Simulation summary

Crystal	Space group	Case	Method	Remark	Result
Si(100)-(2×1), with one F on each dimer atom	-	etch step (*Si)2SiF2 + HF(g) → (*Si)SiF3 + *SiH (HF breaking the Si-Si back bond; once the site has reacted with 1 F2), 1.18 nm² cell	r2SCAN+rVV10	-	length of the Si–F bond formed in the reaction, in the product geometry 1.59 angstrom; length of the Si–H bond formed in the reaction, in the product geometry 1.49 angstrom
reactant complex of the gas-phase abstraction Al(CH3CH(CH3)O)(CH3)2 + CH3 → Al(CH3CH(CH3)O)(CH2)(CH3) + CH4	-	doublet	ωB97X-D3(BJ)	-	ΔS(298 K, 1 bar) relative to separated reactants -135.3 J/(mol K); r_Al–C (extra reactant–reactant bond) 2.47 angstrom; Al-C Mayer bond order (extra bond between the reactants) 0.37; sum of Hirshfeld charges on the atoms of the first reactant -0.16 e; total spin population on the atoms of the first reactant 0.19
O-site vacancy in a low-density amorphous InGaZnO₄ model (4.75 g/cm³)	-	168-atom sample no. 3	HISS	a learned potential made the glass; not checked against measurements	long-range migration barrier from the lowest-energy site, charge state +2 1.64 eV
surface decomposition of CH₃C(CH₂)NCH* to CH₃C(CH)NCH* + H* on the Si termination of CoSi₂(111)	-	-	optB88-vdW//rev-vdW-DF2	not checked against measurements	reaction energy with each species adsorbed separately -0.11 eV
O vacancy in amorphous Al₂O₃ stack with TaN(001) electrodes and 4.8 extra O per nm²	-	2.0 Å from the electrode's outer plane at interface 1, at a site bonded to 2 Al + 1 Ta, 8.0×10¹³ per cm²	HSE	one site in one model; includes another atom's leaving its site; includes a wider rearrangement of the stack; not checked against measurements	formation energy at the Fermi energy of the electrode, using the O₂ molecule as the chemical potential reference 4.93 eV; energy to transfer this site's O into an inner interstitial site of the electrode (negative if energetically favourable) 4.45 eV; segregation energy of this site's O to the nearer interface (negative = segregation favored) 2.56 eV
lone Pt atom on a substrate-free pristine InSe single layer	-	-	r2SCAN+rVV10	this method missed its lab check	binding energy at the global-minimum site with respect to the free atom, positive if bound 5.64 eV; transition-state energy for penetration relative to the free atom -3.59 eV; energy change on moving one Pt atom from the bulk to its most stable site 0.47 eV; ETS for penetration vs. bulk Pt 2.52 eV
amorphous HfO2 with 6.7 OH per nm²	-	tetrakis(dimethylamido)hafnium adsorbed on a full inhibitor layer of butanethiol (bound by BuSH + OH* → C4H9S* + H2O; 3.3 per nm²), 1.19 nm² cell	HSE06-D3(BJ)//r2SCAN+rVV10	not checked against measurements; one patch of a glass that a learned potential made	molecular adsorption energy (negative if bound) -0.89 eV
SiGe (space group F-43m) doped with 7.3×10²⁰ cm⁻³ Al occupying 3.12% of the Si sublattice	-	ordered alloy, periodic array of neutral dopants, at the undoped r2SCAN lattice, no spin-orbit coupling	LAK on r2SCAN geometries	not checked against measurements	doping-induced valence band edge shift (aligned at the host cores) 0.109 eV; VBM spectral weight 96 %; Al contribution to the valence band maximum 2.2 %; shift of the conduction band minimum on doping, referenced to the host atomic cores 0.054 eV; unfolded spectral weight of the conduction band minimum 99 %; Al character at the bottom of the conduction band 0.6 %
ligand redistribution Si(CH₃)₄(g) + AlCl₃(g) → SiCl(CH₃)₃(g) + Al(CH₃)Cl₂(g)	-	-	transition-state theory with Eckart tunneling on ωB97M-V//ωB97X-D3(BJ)	not checked against measurements	high-pressure-limit log₁₀(reaction efficiency per collision) at 100 °C -19.3; high-pressure-limit log₁₀(reaction efficiency per collision) at 200 °C -16.3; high-pressure-limit log₁₀(reaction efficiency per collision) at 300 °C -14.3; high-pressure-limit log₁₀(reaction efficiency per collision) at 400 °C -12.9
α-quartz silica	P3₂21, trigonal	C_{O}–Hᵢ pair, net spin 1 μB at charge 0 and 0 μB at charge -1	DD-r2SCAN + one-dimensional multiphonon theory with HSE06 coupling	depends on where the coupling is taken; such values missed their lab check badly, and real capture can be far faster	direct multiphonon electron capture cross-section at room temperature, charge state 0 1.6e-23 cm²
3C-silicon carbide	-	Vac_{C}, 3C polytype, charge +1, spin 1/2, about Cs symmetry, nucleus: Si with 3 C at 1.86 to 1.90 Å, 3.22 Å from the atom with the most spin, mean of 2 alike	DD-PBE0 on HSE06 geometries	the isotropic part lacks core polarization	isotropic hyperfine interaction with the ²⁹Si nucleus -115 MHz; anisotropic part b of the silicon-29 hyperfine interaction (where A∥ = a + 2b) -16.6 MHz
Rh/o-HfO₂/Rh stack in short circuit ((001)-oriented Pca2_1 film, (111)-oriented metal)	-	8 cation planes thick, fcc Rh strained to fit the film, abrupt single-domain model, polarization counted from cubic fluorite, planes counted from the interface that the polarization points away from	r2SCAN+rVV10	not checked against measurements; the electrode is strained by up to 5.8%	out-of-plane polar cation–anion displacement δz in cation plane 2 0.31 angstrom; out-of-plane polar cation–anion displacement δz in cation plane 3 0.31 angstrom; out-of-plane polar cation–anion displacement δz in cation plane 4 0.32 angstrom; out-of-plane polar cation–anion displacement δz in cation plane 5 0.32 angstrom; out-of-plane polar cation–anion displacement δz in cation plane 6 0.32 angstrom; out-of-plane polar cation–anion displacement δz in cation plane 7 0.35 angstrom
amorphous In-Ga-Zn oxide (In:Ga:Zn = 2:1:3)	-	H atom (neighbours Zn at 1.70 Å (which has 4 O), In at 2.02 Å (5 O); nearest O at 2.28 and 2.49 Å) with the most spin in its sphere at interstitial H (charge 0; as H on metal; nearest metals Zn at 1.7 Å, In at 2.0 Å, Zn at 2.8 Å, Zn at 2.9 Å and Zn at 3.0 Å)	r²SCAN	a learned potential made the glass; the structure isn't a minimum in HSE06; this form is never the stable one in HSE06	Ns↑ − Ns↓ in the atom's PAW sphere 0.177 electrons
the gas-phase dissociative ionization e⁻ + VH4 → VH3⁺ (rearranged) + H + 2 e⁻	-	-	B2GP-PLYP-D3(BJ)//ωB97X-D3(BJ)	not checked against measurements	0 K thermochemical limit for the reaction 8.33 eV
rhombohedral LaAlO3	R-3c	vacancy of La, in its lowest form at each charge	HSE	rough, as the host's stress is far from linear; the supercell may bias an open shell's anisotropy; it may have changed its form; not checked against measurements	CTL (-2/-3) from the valence band edge at +1% strain, [100] uniaxial loading, most favourable orientation 0.791 eV
clean Mo(110)	-	Mo atom (in Cl3MoO; bonded to O and 3 Cl, and to 3 Mo of the surface) of the adsorbed product of the step MoOCl4 → MoOCl3* + Cl*, coverage 0.89 per nm²	r2SCAN on r2SCAN+rVV10 geometries	the product may have lower forms	ground-state q_Bader(Mo) 1.30 e; net Bader charge of the core-ionized molybdenum atom, core-hole charge included 0.93 e; Bader electron gain ΔN of the adsorbate in response to core ionization (overestimates the transferred charge) 1.18
amorphous Si₃N₄ with surface densities of 4.3 NH₂ and 4.3 NH per nm²	-	reaction C2H3O2* + H2O → AcOH + OH* at a full inhibitor layer of acetic acid (bound by AcOH + NH2* → C2H3O2* + NH3; 4.3 per nm²), 1.16 nm² cell, gas at 10 Pa	transition-state theory on r2SCAN+rVV10	this method missed its lab check on layers' densities and losses; its edge-sharing tetrahedra may be unusually reactive; one patch of a glass that a learned potential made; the saddle covers only part of the step; the slab has a lower form; the top comes before the co-reactant splits	Ea(from adsorbed state, 250 °C) in the Arrhenius rate law 0.90 eV; log10 A (s⁻¹), reaction from the adsorbed state, 250 °C 11.3; base-10 logarithm of the unimolecular rate constant from the adsorbed state in s⁻¹ at 250 °C 2.6; log10 of the reverse rate constant in s⁻¹ at 250 °C 0.6; log10 of the reaction probability at 250 °C -8.2
a free-standing (010) film of 6 cation layers cut from antipolar orthorhombic (Pbca) Hf0.5Zr0.5O2	-	indexed on a 10.0 × 5.2 × 5.1 Å cell, Hf and Zr in alternate planes, with 2 H2O taken up on each face per 51 Å² cell	r2SCAN on r2SCAN+rVV10 geometries	not checked against measurements	excess energy over the bulk monoclinic (P21/c) polymorph and free H₂O molecules at 0 K 151.7 meV per cation; parent bulk phase energy with the monoclinic (P21/c) bulk set to zero 40.9 meV per cation
a-In–Ga–Zn–O with cation ratio In:Ga:Zn = 1:1:4	-	O atom (bonded to 3 Ga; 3.19 Å from the defect) at an O vacancy (charge 0; the missing O was bonded to 1 In, 1 Ga and 1 Zn; nearest metals Ga at 1.4 Å, Zn at 1.5 Å, In at 2.8 Å, Ga at 3.3 Å and Zn at 3.5 Å)	r²SCAN	not checked against measurements; a learned potential made the glass; with the core hole its sign may differ	initial-state chemical shift of the O 1s binding energy from its mean in the defect-free film 0.34 eV; ΔEB(O 1s, initial state) with respect to the same site in the defect-free cell -0.33 eV
clean Cu(111)	-	reaction [C4H9S]* + Hf(MeCp)2Me(OMe) → Me* + [C4H9S]Hf(MeCp)2(OMe) (Hf(MeCp)2Me(OMe) = methoxo(methyl)bis(methylcyclopentadienyl)hafnium) at a full inhibitor layer of butanethiol (bound by BuSH → C4H9S* + ½ H2; 6.1 per nm²), less one molecule per cell,, 1.48 nm² cell	optB88-vdW//r2SCAN+rVV10	not checked against measurements; from a constrained structure, not a true saddle	energy of the transition state with respect to the separated reactants 3.43 eV; ΔE‡ (from the adsorbed state) 4.38 eV
non-crystalline AlOF	-	reaction AlCl* + F* + HCl(g) → AlCl2* + HF(g) at a top Al atom (originally bonded to 4 F and 2 O), in a rebuilt form of the surface, 1.39 nm² cell	rev-vdW-DF2//r2SCAN+rVV10	not checked against measurements; a state may be metastable; one site of one small amorphous model	energy change on ligand uptake 0.45 eV
the fifth transition state in the aqueous cleavage of the Si-N bond of Si(NH2)2F-NHSiH3 (a cluster model of silicon nitride) by water	-	2 further explicit waters, in pure water, associative path; at this point: Si-N breaks	B3LYP-D4/C-PCM	-	distance between the central Si and the leaving N 2.515 angstrom; imaginary frequency magnitude 87 1/cm
the gas-phase dissociation BMeF → BMe + F	-	-	ωB97M-V//ωB97X-D3(BJ)	not checked against measurements	bond dissociation energy D_0 5.88 eV
corundum (alumina)	-	C_{Al}–N_{O} pair, charge +1, spin 1/2, about C1 symmetry, nucleus: N with 1 C at 1.33 Å and 2 Al at 2.05 to 2.13 Å, part of the defect and with the most spin	HSE	this charge is never the stable one	¹⁴N principal hyperfine coupling constant (smallest in magnitude) -2.17 MHz; nitrogen-14 hyperfine interaction tensor eigenvalue with the middle absolute value -3.36 MHz; largest-magnitude principal component of the nitrogen-14 hyperfine interaction 94.1 MHz; core contribution to A_iso(¹⁴N) -31.9 MHz
amorphous In-Ga-Zn oxide (In:Ga:Zn = 1:1:2)	-	O atom (neighbours Zn at 1.96 Å (which has 4 O), In at 2.05 Å (4 O), In at 2.14 Å (5 O); 2.45 Å from the defect) at an O vacancy (charge +2; the missing O was bonded to 2 In and 1 Ga; nearest metals In at 2.2 Å, Ga at 2.5 Å, In at 2.5 Å, Zn at 3.4 Å and In at 3.9 Å)	r2SCAN with half a core hole	such values missed their lab check; a learned potential made the glass; includes a lasting rearrangement of the glass	O K-edge XANES onset shift (same atom, with defect minus without) -0.14 eV; O K-edge absorption centroid shift relative to the same atom without the defect -0.16 eV
C₂H₆ adsorbate on the (010) face of fluorinated β-Ga₂O₃, 2.9 terminal F/nm² and 8.7 bridging F/nm²	-	coverage 0.73 per nm², intact	RPBE-D3//r2SCAN+rVV10	not checked against measurements; the surface is metastable, as it has a lower form	adsorption energy, negative when adsorption is favourable -0.28 eV
antiparallel bilayer of PtS2 on H-MoTe2 sliding from AbA BaC to AbA CbA stacking	-	sites lettered from the bottom, anions in capitals, strained to a common lattice	LDA	not checked against measurements	lattice constant a 3.491 angstrom; change in the electrostatic potential discontinuity, top-side minus bottom-side vacuum -112.9 mV; switchable P_2D (half the absolute change in vertical dipole per area) 0.500 pC/m; interlayer sliding barrier starting from the AbA BaC configuration 33.06 meV per unit cell; energy barrier per unit area for sliding out of AbA BaC stacking 3.131 meV/Å²; sliding barrier (out of AbA CbA stacking) 21.12 meV per unit cell
tetragonal (P42/nmc) ZrO2 with Ge on 6.25% of the cation sites	-	clamped to the polar phase's (111) plane at -3% biaxial strain, in its own lowest orientation, one quasi-random Zr30Ge2O64 cell	r2SCAN+rVV10	not checked against measurements; the tetragonal cell is distorted, and is tetragonal only on average	min(apc, bpc, cpc) 5.055 angstrom; intermediate pseudocubic lattice constant 5.063 angstrom; longest pseudocubic lattice constant 5.249 angstrom
Y3InC	Pm-3m	r2SCAN structure	r²SCAN	its Fermi surface is small, so slight doping could change this greatly	average carrier speed at the Fermi level 2.85 ×10⁵ m/s
layered hexagonal Al₀.₈₃Sc₀.₁₇N doped with 4.17 cat% Lu, held flat	-	stress-free, one quasi-random Al38Sc8Lu2N48 cell	r2SCAN+rVV10	not checked against measurements	unit-cell parameter a 3.383 angstrom; c-axis lattice parameter 4.259 angstrom
layer of adsorbed SiH₃ on silicon-terminated TiSi₂ (111) with the C54 structure (Strukturbericht)	-	1.36 nm² cell	rev-vdW-DF2	-	Φ at 0.7 adsorbates per nm² 4.53 eV; q_Bader per adsorbate (average, 0.7 nm⁻²) -0.10 e; Φ at 2.9 adsorbates per nm² 4.33 eV; q_Bader per adsorbate (average, 2.9 nm⁻²) -0.18 e; Φ at 4.4 adsorbates per nm² 4.72 eV; q_Bader per adsorbate (average, 4.4 nm⁻²) -0.17 e
the reaction RuCl4* + H* → RuCl3* + HCl* on Al-terminated RuAl(100)	-	-	RPBE//rev-vdW-DF2	this method puts whole depositions too far uphill; a bond is so stretched that an adsorbate may be little more than its pieces	reaction energy with each species adsorbed separately 1.34 eV